Simulation summary

We ran DFT-r2SCAN on tetragonal Zr2VNi9 [P4/mmm] and found that its mean Bader charge (Zr) is 1.57 e, its mean Bader charge (V) is 1.12 e and its mean Bader charge (Ni) is -0.47 e.
When cubic Cs2KIrF6 [Fm-3m] is calculated with DFT-r2SCAN, the mean Bader charge (Cs) is 0.92 e, the mean Bader charge (K) is 0.89 e, the mean Bader charge (Ir) is 1.70 e and the mean Bader charge (F) is -0.74 e.
When triclinic BiZnO3 [P-1] is calculated with DFT-r2SCAN, the mean Bader charge (Bi) is 2.23 e, the mean Bader charge (Zn) is 1.36 e and the mean Bader charge (O) is -1.20 e.
When BaFeC [P4/nmm] is calculated with r2SCAN+rVV10, the mean Bader charge (Ba) is 0.73 e, the mean Bader charge (Fe) is 0.67 e and the mean Bader charge (C) is -1.40 e.
We ran DFT-r2SCAN on monoclinic Rb3ThF7 [Cm] and found that its mean Bader charge (Rb) is 0.91 e, its mean Bader charge (Th) is 2.98 e and its mean Bader charge (F) is -0.82 e.
When Sr2CuAu3Sn4 [P-4m2] is calculated with DFT-r2SCAN, the mean Bader charge (Sr) is 1.44 e, the mean Bader charge (Cu) is -0.24 e, the mean Bader charge (Au) is -1.11 e and the mean Bader charge (Sn) is 0.17 e.
We ran DFT-r2SCAN on orthorhombic La8Nb7O22 [Ccc2] and found that its mean Bader charge (La) is 2.06 e, its mean Bader charge (Nb) is 1.81 e and its mean Bader charge (O) is -1.32 e.
When monoclinic C10H6F4O4 [P2_1/c] is calculated with r2SCAN+rVV10, the mean Bader charge (C) is 0.69 e, the mean Bader charge (H) is 0.08 e, the mean Bader charge (O) is -1.17 e and the mean Bader charge (F) is -0.67 e.
We ran DFT-r2SCAN on enargite-type Cu3SbS4 and found that its mean Bader charge (Cu) is 0.56 e, its mean Bader charge (Sb) is 1.45 e and its mean Bader charge (S) is -0.78 e.
We ran DFT-r2SCAN on La3MnWO6S3 [P63/m] and found that its mean Bader charge (La) is 2.15 e, its mean Bader charge (Mn) is 1.29 e, its mean Bader charge (W) is 3.06 e, its mean Bader charge (O) is -1.24 e and its mean Bader charge (S) is -1.11 e.
We ran r2SCAN+U on monoclinic CaMn3(P2O7)2 [P2_1/c] and found that its mean Bader charge (Ca) is 1.71 e, its mean Bader charge (Mn) is 1.61 e, its mean Bader charge (P) is 3.88 e and its mean Bader charge (O) is -1.58 e.
We ran r2SCAN+rVV10 on Cs3RbTl2Br6 [C2/m] and found that its mean Bader charge (Cs) is 0.83 e, its mean Bader charge (Rb) is 0.84 e, its mean Bader charge (Tl) is 0.68 e and its mean Bader charge (Br) is -0.78 e.